Calculated properties

PBEsol+U gives orthorhombic scandium vanadate (ScVO₄) (space group No. 63) (remark: doubtful: it includes the strain energy of another functional's geometry) a ΔE relative to I41/a of 23.10 meV per atom.

Hartree-Fock gives tetragonal barium tungstate (BaWO₄) (space group No. 141) (remark: doubtful: it includes the strain energy of another functional's geometry) a ΔE relative to I41/a of 17.72 meV per atom.